Computed values

compound, symmetry, system, functional, remark, result
monoclinic Ga2O3, -, "nitrogen at an interstitial site (N_i), charge 0, spin 1/2, about C1 symmetry, nucleus: Ga with 3 O at 1.82 to 1.84 Å and 1 N at 1.89 Å, 1.89 Å from the atom with the most spin", PBEsol on HSE06 geometries, -, e²qQ/h for ⁶⁹Ga -20.8 MHz; net unpaired spin inside the atomic Voronoi polyhedron 0.009 electrons
wurtzite GaN, P63mc, "As on N's site, charge +1, spin 1/2, about C1 symmetry, nucleus: Ga with 4 N at 1.96 to 1.97 Å, 3.27 Å from the atom with the most spin", PBEsol on HSE06 geometries, "the sign means little, as η is near 1", e²qQ/h for ⁶⁹Ga -3.54 MHz